First-principles data

Within GGA-PBE, HoPt2Ge (Pnma) (remark: 4f levels left out) is found to have a computed band gap of 0.00 eV.

high-temperature tetragonal CuLa2O4 was studied in r²SCAN, where its formation energy equals -2.85 eV/atom.